Calculated properties

Calculations on Tl₂CrU₂S₆ (space group C2/m) with r2SCAN+rVV10 yield a dNN(Cr–S) of 2.48 angstrom, a dNN(U–S) of 2.73 angstrom and a dNN(Tl–S) of 3.16 angstrom.
With r²SCAN, we obtain for MnAu₆Al₂ (space group C2/m) an average Bader charge of Mn of 1.05 e, an average Bader charge of Au of -0.82 e and an average Bader charge of Al of 1.95 e.
Calculations on MnNiCu₁₄ (space group Amm2) with r²SCAN yield a volume of 11.6 Å³/atom.
With r2SCAN+U+rVV10, we obtain for Na₃MoCl₆ (sodium hexachloromolybdate(III)) (space group P3̄1c) a ⟨V_Bader⟩(Na) of 9.2 Å^3, a ⟨V_Bader⟩(Mo) of 14.1 Å^3 and a ⟨V_Bader⟩(Cl) of 33.1 Å^3.
Calculations on NaTlReF₆ (space group P3̄1c) with r²SCAN yield a formation energy from the elements of -2.45 eV/atom.
With r2SCAN+rVV10, we obtain for LaY₂ScS₆ (space group R3) a bulk-to-shear modulus ratio of 2.86, a longitudinal wave velocity of 5.37 km s⁻¹, a shear sound velocity of 2.62 km s⁻¹, an average sound speed v_avg of 2.95 km s⁻¹, a T_Debye of 300 K and a minimum lattice thermal conductivity κ_min of 0.69 W/m·K.
Calculations on Sr3WN3 (space group P63/m) with HSE yield a calculated E_gap of 0.00 eV.
Calculations on RhAu₅ (space group Cm) with r²SCAN yield a N(EF) with SOC of 0.47 per eV per atom.